Computed values

gaseous WO(OH), name: hydroxooxotungsten by ωB97M-V//ωB97X-D3(BJ) (remark: not checked against measurements; a ground state's spin is unsure) → adiabatic electron affinity 1.54 eV, anion vertical detachment energy 1.65 eV
gaseous Cr(O)H(OiPr), name: hydrido(isopropoxo)oxochromium by ωB97M-V//ωB97X-D3(BJ) (remark: not checked against measurements) → adiabatic electron affinity 1.71 eV
gaseous PHF2, name: difluorophosphine by PBE0-D3(BJ)//ωB97X-D3(BJ) (remark: not checked against measurements; the ion is at best metastable) → adiabatic electron affinity 0.15 eV, anion vertical detachment energy 2.72 eV
gaseous Ni(CO)3(py), name: tricarbonyl(pyridine)nickel by r²SCAN-D4//ωB97X-D3(BJ) (remark: not checked against measurements) → adiabatic electron affinity 0.56 eV, anion vertical detachment energy 0.56 eV
gaseous CF3CH2, name: 2,2,2-trifluoroethyl radical by r²SCAN-D4//ωB97X-D3(BJ) (remark: this method's mean absolute error is over its lab check's limit) → adiabatic electron affinity 1.30 eV
gaseous CH2NHMe, name: methylaminomethyl radical by B2GP-PLYP-D3(BJ)//ωB97X-D3(BJ) (remark: more diffuse functions might bind the anion more; the ion is at best metastable) → adiabatic electron affinity -0.58 eV
gaseous RhI4, name: rhodium tetraiodide by ωB97M-V//ωB97X-D3(BJ) (remark: not checked against measurements; a ground state's spin is unsure) → adiabatic electron affinity 4.29 eV
gaseous Ni(C2H4), name: (ethylene)nickel by r²SCAN-D4//ωB97X-D3(BJ) (remark: not checked against measurements; more diffuse functions might bind the anion more) → adiabatic electron affinity 0.42 eV, anion vertical detachment energy 0.40 eV
gaseous Mo(NtBu)Cl2, name: (tert-butylimido)dichloromolybdenum by r²SCAN-D4//ωB97X-D3(BJ) (remark: not checked against measurements; a ground state's spin is unsure) → adiabatic electron affinity 1.36 eV, anion vertical detachment energy 1.38 eV
gaseous Nb(SH), name: (sulfanyl)niobium by PBE0-D3(BJ)//ωB97X-D3(BJ) (remark: not checked against measurements; a ground state's spin is unsure) → adiabatic electron affinity 0.73 eV, anion vertical detachment energy 0.76 eV
gaseous CH3P(O)OH by ωB97M-V//ωB97X-D3(BJ) (remark: not checked against measurements) → adiabatic electron affinity 1.86 eV
gaseous GeH(C2H4), name: (ethylene)hydridogermanium by ωB97M-V//ωB97X-D3(BJ) (remark: not checked against measurements) → adiabatic electron affinity 1.51 eV
gaseous mmp, name: 1-methoxy-2-methyl-2-propoxyl radical by B2GP-PLYP-D3(BJ)//ωB97X-D3(BJ) → adiabatic electron affinity 1.99 eV
gaseous TiCl4(SMe2), name: tetrachloro(dimethyl sulfide)titanium by ωB97M-V//ωB97X-D3(BJ) (remark: not checked against measurements; far from the other functionals) → adiabatic electron affinity 2.96 eV, anion vertical detachment energy 3.33 eV
gaseous HNSi, name: iminosilylene by r²SCAN-D4//ωB97X-D3(BJ) (remark: this method's mean absolute error is over its lab check's limit; more diffuse functions might bind the anion more; the ion is at best metastable) → adiabatic electron affinity -0.03 eV
gaseous Hf(MeCp)2(OMe), name: methoxobis(methylcyclopentadienyl)hafnium by r²SCAN-D4//ωB97X-D3(BJ) (remark: not checked against measurements; more diffuse functions might bind the anion more) → adiabatic electron affinity 0.10 eV, anion vertical detachment energy 0.21 eV